First-principles data

Ca4Au2S (P21/m)
functional: HSE06 hybrid DFT
DOS near E_F (about ±0.4 eV): 0.385 states/eV per atom

intermetallic YRu3AlSn (P-6m2)
functional: DFT-LDA
DOS near E_F (about ±0.4 eV): 1.132 states/eV per atom

magnesium copper zinc oxide MgCu2Zn3O6 (P31m)
functional: MN15-L
DOS near E_F (about ±0.4 eV): 0.374 states/eV per atom
spin polarization near the Fermi level: -91.23 %
highest spin moment of any atom: 0.661 μ_B

FePt12In3 (P4/mmm)
functional: HSE06 hybrid DFT
DOS near E_F (about ±0.4 eV): 0.413 states/eV per atom
spin polarization near the Fermi level: -11.16 %
highest spin moment of any atom: 3.850 μ_B